Computed values

With HISS, we obtain for F interstitial in amorphous In-Ga-Zn-O (In:Ga:Zn = 2:1:3) (at a site where it rests at charge -1 as a fluoride ion, with F bonded to Zn at 2.13 Å, In at 2.36 Å, In at 2.45 Å, Fermi level at the conduction band minimum, against ½F2) (remark: a learned potential made the glass; not checked against measurements; one site in one model) a formation energy (charge -1) of -3.15 eV.
Calculations on wurtzite-type Ga₀.₇₅Sc₀.₂₅N with indium substituted on 8.33% of the cation sites (stress-free, one quasi-random Ga32Sc12In4N48 cell, single domain) with PBEsol (remark: the same calculation in r2SCAN+rVV10 missed its lab check) yield a piezoelectric constant d33 of 9.7 pm/V, a piezoelectric constant d31 of -4.0 pm/V, a piezoelectric constant d15 of -3.9 pm/V and a piezoelectric constant d33,f of a clamped film (along c) of 6.04 pm/V.
With LAK on r2SCAN geometries, we obtain for an In atom (bonded to 6 O at 2.10 to 2.22 Å) in amorphous In-Zn oxide (In:Zn = 2:1) (defect-free, quenched sample 1) (remark: such values missed their lab check, which had only other elements; a learned potential made the glass) a quadrupole coupling C_Q of ¹¹⁵In of -105 MHz.
With ωB97X-D3(BJ), we obtain for gaseous FeH(CO)2⁺ (triplet, cation of: dicarbonylhydridoiron) (remark: a ground state's spin is unsure; a structure keeps a stray imaginary mode) a Hirshfeld charge on the Fe atom of 0.52 e, a Hirshfeld charge on the H atom of 0.02 e, a Hirshfeld charge on each carbonyl ligand of 0.23 e, a Hirshfeld spin population on the Fe atom of 2.15, a Hirshfeld spin population on the H atom of -0.09 and a Hirshfeld spin population on each carbonyl ligand of -0.03.
With r²SCAN, we obtain for a boron-vacancy complex in silicon (charge +1, C3v symmetry) a mean distance from B to 3 Si neighbours (for the defect's B, 64-site cell, one k-point) of 2.043 Å and a net spin moment of 0 μB.
With RPBE//rev-vdW-DF2, we obtain for CNH(ads) → CN(ads) + H(ads) on NiSi(111) with mixed Ni/Si termination (remark: not checked against measurements) a reaction energy (each species adsorbed separately) of -0.45 eV.
With ωB97X-D3(BJ), we obtain for the pre-reactive complex of the abstraction SiH₃N(CH₃)₂ + Cl → SiH₂N(CH₃)₂ + HCl in the gas phase (doublet) a net spin population on the first reactant's atoms of 0.48.
Calculations on one Ar atom in glassy Si₂N₂O (at one cell's lowest site, centred 2.42 Å from the nearest atom of the undisturbed glass, closest contact Ar to O 2.61 Å) with PBE0-D3(BJ) on r2SCAN+rVV10 geometries (remark: not checked against measurements; a learned potential made the glass) yield a solution energy (from the free gas, negative if bound) of 0.84 eV.
Calculations on a substitutional hydrogen atom in cubic diamond (carbon) (neutral, 1 unpaired electron, H relaxed off the site, 1e20 defects/cm³) with HSE06 (partly with r2SCAN force constants) + T-matrix and Boltzmann transport (remark: the same calculation in r2SCAN missed its lab check; leaves out scattering by the defect's spin or reorientation; from a small supercell, whose images affect the defect strongly) yield a mean phonon-defect scattering rate from the force-constant change alone (4 THz) of 0.59 ns⁻¹, a mean phonon-defect scattering rate from the force-constant change alone (6 THz) of 3.9 ns⁻¹, a mean phonon-defect scattering rate from the force-constant change alone (8 THz) of 38 ns⁻¹, a mean phonon-defect scattering rate from the force-constant change alone (12 THz) of 110 ns⁻¹, a mean phonon-defect scattering rate from the force-constant change alone (16 THz) of 160 ns⁻¹ and a mean phonon-defect scattering rate from the force-constant change alone (24 THz) of 110 ns⁻¹.
Calculations on initially clean a-HfO₂ after O → 2 Cl exchange at 5.0 O sites per nm² (1.20 nm² cell) with HSE06//r2SCAN+rVV10 (remark: a rebuilt layer, which a real surface needn't reach; one patch of a glass that a learned potential made) yield a highest occupied level of the slab's upper half (relative to vacuum) of -8.90 eV and a lowest unoccupied level of the slab's upper half (relative to vacuum) of -3.86 eV.
With r2SCAN on r2SCAN+rVV10 geometries, we obtain for an N atom (bonded to H, N and C; donating an H bond to O) of intact adsorbed benzotriazole on Ir(111), with a quarter layer of O in fcc hollows (2×2) (coverage 0.98 per nm²) a Bader charge of N (ground state) of -0.89 e, a Bader charge of N (with the core hole, counting its charge) of -0.97 e and an adsorbate's gain of Bader electrons with the core hole (which overstates the charge transfer) of 0.66.
Calculations on a surface O atom (bonded to H and Si, and to Hf of the adsorbate; donating an H bond to O; level with the adsorbate-free surface's top heavy atom; one of 3 alike) beside intact adsorbed HfI4 on 4H-SiC(0001), with one OH on each top Si atom (coverage 1.02 per nm²) with r2SCAN ΔSCF on r2SCAN+rVV10 geometries (remark: its lab check passed, but had no case like this; an idealized termination) yield a core-level O 1s binding energy (from the vacuum level of the adsorbate-free surface, calibrated to one measured line) of 537.27 eV.
With optB88-vdW//rev-vdW-DF2, we obtain for the reaction CH3C(CH2)CH3* → CH3C(CH)CH3* + H* on Ru(0001) (remark: the same calculation in rev-vdW-DF2 missed its lab check) an activation barrier from the adsorbed reactant of 0.30 eV and an energy of the transition state relative to the gas-phase reactant of -1.05 eV.
Calculations on the gas-phase reaction Zr(NMe2)3(NEt2) → Zr(NMe2)3 + NEt2 with ωB97M-V//PBE0-D3(BJ) (remark: not checked against measurements) yield a bond dissociation enthalpy at 298 K of 369.6 kJ/mol, a Gibbs energy of reaction at 298 K and 1 bar of 313 kJ/mol, a Gibbs energy of reaction at 500 K and 1 bar of 273 kJ/mol and a Gibbs energy of reaction at 700 K and 1 bar of 234 kJ/mol.
With ωB97M-V//ωB97X-D3(BJ), we obtain for the gas-phase dissociation Zr(NH2)⁻ → Zr + NH2⁻ (remark: not checked against measurements; an atom's spin-orbit lowering may be too small) a dissociation energy at 0 K of 3.72 eV.
With transition-state theory with Eckart tunneling on PBE0-D3(BJ)//ωB97X-D3(BJ), we obtain for the gas-phase reaction SiCl3(CH2CH2CH3) + cyclo[OSiH2OSiH2OSiH2] → SiCl2(CH2CH2CH3)(OSiH2OSiH2OSiH2Cl) (second reactant: a molecular model of a siloxane ring of three Si; surface modeled: silica) (remark: not checked against measurements; part of the path wasn't followed, so the barrier may be higher) a log10 of the rate constant in cm³ molecule⁻¹ s⁻¹ (100 °C, high-pressure limit) of -31.9, a log10 of the rate constant in cm³ molecule⁻¹ s⁻¹ (200 °C, high-pressure limit) of -28.4, a log10 of the rate constant in cm³ molecule⁻¹ s⁻¹ (300 °C, high-pressure limit) of -26.1 and a log10 of the rate constant in cm³ molecule⁻¹ s⁻¹ (400 °C, high-pressure limit) of -24.5.